compound & system & method & remark & result \\
\hline
amorphous SiO2 with 4.1 OH/nm² & band of the O-H stretch of hydrogen-bonded OH bonded to Si (the lower in wavenumber of 2 such; one mode per cell) at the reacting site before the step O-H* + O-SiH3* → (O)2SiH2* + H2 (earlier: SiH3(NiPr2) binds at O-H and loses NiPr2 as HNiPr2), in-plane cell area of 1.5 nm² & r²SCAN+rVV10 & one small patch, and a learned potential made the glass & mean length of the bonds involved in the stretch 0.977 angstrom; Cartesian IFC between the bonded atoms in the bond direction 41.4 eV/Å²; dHB(H···O) 1.69 angstrom \\
OH/H-terminated Si(100)-(2×1) (one of each per dimer, all OH on the same side of the dimer row) & band of the Si-O stretch of OH bonded to Si (one mode per cell) at the reacting site before the step O-H* + MoO2Cl2 → O-MoO2Cl* + HCl, in-plane cell area of 1.2 nm² & rev-vdW-DF2 & - & mean length of the bonds involved in the stretch 1.685 angstrom \\
clean (0001) face of α-phase Al2O3 & band of the C-H stretch of CH3 bonded to N (the 3rd highest in wavenumber of 3 such; 2 modes per cell) at the reacting site after the step SiMe3(NMe2) → SiMe3* + NMe2*, in-plane cell area of 1.4 nm² & rev-vdW-DF2 & the product may have lower forms & mean length of the bonds involved in the stretch 1.119 angstrom \\
β-Si3N4(0001) with 6.0 NH2/nm² and 6.0 NH/nm² & band of the N-H stretch of weakly hydrogen-bonded NH bonded to two Si (one mode per cell) at the reacting site before the step N-HfCl3* + NH3 → N-HfCl2(NH2)* + HCl (earlier: HfCl4 binds at N-H and loses Cl as HCl), in-plane cell area of 1.5 nm² & rev-vdW-DF2 & - & mean length of the bonds involved in the stretch 1.034 angstrom \\